{"formula": "ordered Ta0.625Nb0.375C", "sg": "P4/mmm", "case": "lead at the tantalum position (site 2 of 2), sublattice concentration 1/10", "xc": "AM05", "remark": "doubtful: it includes the strain energy of another functional's geometry", "substitution energy [eV]": 7.91}
{"formula": "ordered ZnS0.625Se0.375", "sg": "Pmm2", "case": "lithium at the zinc position (site 4 of 5), sublattice concentration 1/16", "xc": "r2SCAN+SOC", "remark": "doubtful: it includes the strain energy of another functional's geometry", "substitution energy [eV]": 0.47}
{"formula": "Ru2RhCo2Al5", "sg": "P1", "case": "nickel at the cobalt position (14-fold site), sublattice concentration 1/6", "xc": "GGA-PBEsol", "substitution energy [eV]": -0.32}
{"formula": "cubic perovskite BaFeO3", "case": "chromium at the iron position, sublattice concentration 1/7", "xc": "r2SCAN+rVV10", "remark": "doubtful: it includes the strain energy of another functional's geometry", "substitution energy [eV]": -2.29}
{"formula": "Ca2RhPt3Si4", "sg": "C222", "case": "Zn substituting for Si (site 3 of 3), 1 in 12", "xc": "GGA-PBEsol", "substitution energy [eV]": 1.15}
{"formula": "ordered Sc0.75In0.25N", "sg": "I4/mmm", "case": "silicon at the indium position, sublattice concentration 1/4", "xc": "PET-OMat-S (machine-learned potential)", "substitution energy [eV]": -0.70}
{"formula": "Y3Pd8Au", "sg": "Cm", "case": "Cu substituting for Pd (site 4 of 4), 1 in 24", "xc": "WC", "remark": "doubtful: it includes the strain energy of another functional's geometry", "substitution energy [eV]": 0.30}
{"formula": "WC-type NbN", "case": "molybdenum at the niobium position, sublattice concentration 1/18", "xc": "PET-OMat-S (machine-learned potential)", "substitution energy [eV]": 1.41}
{"formula": "Cu2HgSnTe4", "sg": "I-42m", "case": "W substituting for Sn, 1 in 4", "xc": "OFR2", "remark": "doubtful: it includes the strain energy of another functional's geometry", "substitution energy [eV]": 2.41}
{"formula": "rhombohedral Ni3C", "case": "oxygen at the carbon position, sublattice concentration 1/8", "xc": "r²SCAN", "substitution energy [eV]": -0.65}
{"formula": "CrFeAs", "sg": "P-62m", "case": "niobium at the chromium position, sublattice concentration 1/9", "xc": "MACE-MPA-0 (machine-learned potential)", "remark": "not the ground state", "substitution energy [eV]": -0.98}
{"formula": "Sr4Zr4O11", "sg": "P1", "case": "tantalum at the zirconium position (site 4 of 4), sublattice concentration 1/8", "xc": "GGA-PBEsol", "substitution energy [eV]": 2.26}
{"formula": "BiTaO4", "sg": "P-1", "case": "ruthenium at the bismuth position (site 2 of 2), sublattice concentration 1/4", "xc": "DFT-LDA", "remark": "doubtful: it includes the strain energy of another functional's geometry", "substitution energy [eV]": 4.04}
{"formula": "WVS2Se2", "sg": "P1", "case": "bismuth at the sulfur position (site 4 of 4), sublattice concentration 1/8", "xc": "r²SCAN", "remark": "doubtful: it includes the strain energy of another functional's geometry", "substitution energy [eV]": 2.40}
{"formula": "SrPb2Te3", "sg": "C2/m", "case": "bismuth at the lead position, sublattice concentration 1/10", "xc": "r²SCAN", "remark": "doubtful", "substitution energy [eV]": 1.42}
{"formula": "TiTaSi", "sg": "P31m", "case": "arsenic at the silicon position (6-fold site), sublattice concentration 1/9", "xc": "optB86b-vdW", "remark": "doubtful: it includes the strain energy of another functional's geometry", "substitution energy [eV]": 0.04}
{"formula": "Sr2Bi3", "sg": "C2/m", "case": "tin at the bismuth position (9-fold site), sublattice concentration 1/15", "xc": "HSE", "remark": "doubtful: it includes the strain energy of another functional's geometry", "substitution energy [eV]": 0.49}
{"formula": "Sr2Au3CuGa4", "sg": "C222", "case": "tin at the gallium position (site 1 of 3), sublattice concentration 1/12", "xc": "HSE", "remark": "doubtful: it includes the strain energy of another functional's geometry", "substitution energy [eV]": 0.04}
{"formula": "Mg2Cd2ZnS5", "sg": "Cm", "case": "copper at the zinc position, sublattice concentration 1/5", "xc": "GGA-PBEsol", "substitution energy [eV]": 1.92}
{"formula": "BaScSi", "sg": "P4/nmm", "case": "Al substituting for Si, 1 in 8", "xc": "PET-OMat-S (machine-learned potential)", "substitution energy [eV]": 0.96}
{"formula": "HfV3Al2C2", "sg": "P3m1", "case": "molybdenum at the vanadium position (site 3 of 3), sublattice concentration 1/12", "xc": "HSE", "substitution energy [eV]": 0.55}
{"formula": "BeHg3Te4", "sg": "P-43m", "case": "gallium at the mercury position, sublattice concentration 1/12", "xc": "GGA-PBEsol", "remark": "doubtful", "substitution energy [eV]": -0.07}
{"formula": "SrCuIn3", "sg": "I4mm", "case": "barium at the strontium position, sublattice concentration 1/5", "xc": "GGA-PBEsol", "substitution energy [eV]": -0.11}
{"formula": "BeAg2SnTe4", "sg": "I-42m", "case": "mercury at the silver position, sublattice concentration 1/8", "xc": "r²SCAN", "substitution energy [eV]": 0.14}